{"formula": "Au₃P₂Y", "sg": "P2₁/m", "xc": "r²SCAN+rVV10", "magnetic moment [μB/atom]": 0.00}
{"formula": "Pd3C2", "sg": "P-31m", "xc": "r²SCAN", "remark": "the magnetic order is undecided", "magnetic moment [μB/atom]": 0.26}
{"formula": "BW₂", "sg": "I4₁/amd", "xc": "r²SCAN", "magnetic moment [μB/atom]": 0.00}
{"formula": "CCr₃P", "sg": "Cmcm", "xc": "r²SCAN", "magnetic moment [μB/atom]": 0.00}
{"formula": "Ba₂HfNbTe₆", "sg": "P2₁", "xc": "r²SCAN", "magnetic moment [μB/atom]": 0.00}
{"formula": "As₂BaMn₂", "sg": "I4/mmm", "xc": "r²SCAN+rVV10", "magnetic moment [μB/atom]": 0.00}
{"formula": "Ba₂LuO₅", "sg": "Pmn2₁", "xc": "r²SCAN", "remark": "the magnetic order is undecided", "magnetic moment [μB/atom]": 0.12}
{"formula": "MnN₄NiTi₂", "sg": "P4/mmm", "xc": "r²SCAN", "magnetic moment [μB/atom]": 0.44}
{"formula": "GaPt₂Zn", "sg": "I4/mmm", "xc": "r²SCAN", "magnetic moment [μB/atom]": 0.00}
{"formula": "MoNi₂O₅", "sg": "I4₁/amd", "xc": "r²SCAN", "magnetic moment [μB/atom]": 0.00}
{"formula": "Al₂Cu₂O₅", "sg": "P2/m", "xc": "r²SCAN", "magnetic moment [μB/atom]": 0.00}
{"formula": "HfSi3", "sg": "I4/mmm", "xc": "r²SCAN", "magnetic moment [μB/atom]": 0.00}